DFT results

Al4MoW3 in P4mm by GGA-PBE → magnetic moment 0.00 μ_B/atom
fergusonite NbPrO4 by r²SCAN → atomic volume 13.7 Å3/atom
ZnEuSiS4 in Ama2 by GGA-PBE → atomic volume 22.9 Å3/atom
TlAg3Cs2P2 in R-3m by r²SCAN+rVV10 → E_form -0.17 eV per atom